Computed values

We ran revPBE+D3(BJ) on trigonal sulfur (S) (space group P3_221) (remark: doubtful: it relaxed to a cell whose proportions differ from the given one's by over 8%) and found that its bulk modulus K is 23 GPa. In experiments on S (orthorhombic, Fddd), the bulk modulus is 7.7 GPa. When gold (Au) is calculated with PBE, the bulk modulus K is 141 GPa. In the lab, it shows a bulk modulus of 166 GPa (fcc). We ran PET-OMat-S (machine-learned potential) on hexagonal Lu3Sc5Se (space group P-62m) and found that its bulk modulus K is 52 GPa. We ran PET-OMat-S (machine-learned potential) on orthorhombic Al8BaEu (space group Cmmm) and found that its bulk modulus K is 54 GPa. When tetragonal Al4NbTa3 (space group I4/mmm) is calculated with SevenNet-l3i5 (machine-learned potential), the bulk modulus K is 162 GPa. When Cd7ZnSe8 (space group P3m1) is calculated with Stillinger-Weber (force field), the bulk modulus K is 55 GPa. We ran revTPSS on B2 GaNi (with the lattice vectors of NiAl) and found that its bulk modulus K is 188 GPa. We ran PBEsol on alpha-cesium lead iodide (space group Pm-3m) and found that its bulk modulus K is 17 GPa. In experiments on CsPbI3 (orthorhombic Pnma), the bulk modulus is 27.7 GPa (298 K, synchrotron XRD). We ran PET-OMat-S (machine-learned potential) on ilmenite-type zinc metastannate and found that its bulk modulus K is 143 GPa. We ran PET-MAD-S 1.6 (machine-learned potential) on orthorhombic AsGaPTl (space group Pmm2) and found that its bulk modulus K is 61 GPa. When hexagonal sodium antimonide is calculated with PBE, the bulk modulus K is 20 GPa. When PdNi3Si4 (space group Pm) is calculated with PBEsol, the bulk modulus K is 181 GPa. We ran PBE on wurtzite boron nitride and found that its bulk modulus K is 373 GPa. As measured, it has a bulk modulus of 375 GPa (wurtzite). When InGaAsBi (space group Pmm2) is calculated with PET-OMat-S (machine-learned potential), the bulk modulus K is 40 GPa. We ran PET-OMat-S (machine-learned potential) on orthorhombic Hf3N8W5 (space group Pmm2) and found that its bulk modulus K is 335 GPa. When monoclinic Nb2Se5 (space group C2/m) is calculated with PBE, the bulk modulus K is 22 GPa. We ran PET-OMAD-S (machine-learned potential) on cubic hafnium oxide (HfO2) (space group Pa-3) and found that its bulk modulus K is 242 GPa. As measured, HfO2 (PbCl2 type, Pnma) has a bulk modulus of 340 GPa. We ran Stillinger-Weber (force field) on trigonal Hg4S3Se (space group P3m1) and found that its bulk modulus K is 64 GPa. When ScGaP2 (space group R-3m) is calculated with PET-MAD-S 1.6 (machine-learned potential), the bulk modulus K is 101 GPa. When monoclinic As2Nb3P2Ta (space group Cm) is calculated with PET-OMat-S (machine-learned potential), the bulk modulus K is 176 GPa. When SnSi3 (space group R3m) is calculated with PBE, the bulk modulus K is 68 GPa. When gallium nitride (GaN) is calculated with GFN1-xTB (tight binding), the bulk modulus K is 98 GPa. In experiments on GaN (P63mc), the bulk modulus is 210 GPa (wurtzite, Brillouin scattering). When tetragonal BeCo2Fe (space group P4/mmm) is calculated with PET-OMat-S (machine-learned potential), the bulk modulus K is 169 GPa. We ran PBEsol on rhombohedral AlGaLu2O6 (space group R3) and found that its bulk modulus K is 162 GPa.